Computed values

La2IrRh (Fm-3m); PET-OMat-S (machine-learned potential); average volume per atom: 23.2 Å³/atom
Ti₃C (R3̄c, no. 167); hybrid DFT (HSE06) (remark: without LO-TO splitting); maximum zone-center phonon frequency (no LO-TO splitting): 637 cm^-1